DFT results

We ran Boltzmann equation in r2SCAN+U on NiO₂Zn in R3̄m (temperature: 300) and found that its average phonon linewidth-to-frequency ratio at 300 K from the Boltzmann transport equation with r2SCAN+U is 3.50 % and its coherence fraction κC/κL at 300 K (r2SCAN+U, BTE) is 2.76 %.
When B₂MgMnO₆ in R3̄ (temperature: 300) is calculated with Boltzmann equation in r2SCAN+U, the average phonon linewidth-to-frequency ratio at 300 K from the Boltzmann transport equation with r2SCAN+U is 0.70 % and the coherence fraction κC/κL at 300 K (r2SCAN+U, BTE) is 1.00 %.